First-principles data

An O atom (bonded to 1 In, 1 Ga and 2 Zn at 1.88 to 2.29 Å) in InGaZnO4 in a low-density amorphous state at 4.75 g/cm³ (defect-free quenched configuration #1) was studied in r²SCAN with semicore states (remark: such values missed their lab check; a learned potential made the glass), where its oxygen-17 quadrupolar coupling C_Q equals -3.42 MHz.